Calculated properties

r²SCAN run on silicon dangling bond back-bonded to three nitrogen atoms near the interface of Si3N4 on polar GaN faces, 1.0 Å into the amorphous Si3N4 from interface 2, the N face, (000-1), of GaN against Si3N4, total charge +1, reaction: Si-H + H on an anion → bare Si + H2 (remark: one path at one site in one model; the bonds that change differ from those named; not checked against measurements) finished: ΔE of the initial state vs. lone neutral DB, free H2 and one hole at E_VBM(GaN) = -3.75 eV, E_saddle w.r.t. isolated dangling bond (q = 0) + H2(g) + hole at the GaN VB edge = -1.87 eV, final-state energy EFS measured from the separated neutral dangling bond, gas-phase H2 and hole at the top of the GaN valence band = -2.24 eV